Simulation summary

When LiPbF5 (C2/c) is calculated with derived from the RPA on formation and cohesion (on r2SCAN's orbitals), the formation energy per F atom by the RPA is -3.17 eV.
We ran derived from the RPA on formation and cohesion (on r2SCAN's orbitals) on SnF4 (I4/mmm) and found that its formation energy per F atom by the RPA is -3.17 eV.
When PbCuF₆ (P-1) is calculated with derived from the RPA on formation and cohesion (on r2SCAN's orbitals), the formation energy per F atom by the RPA is -2.44 eV.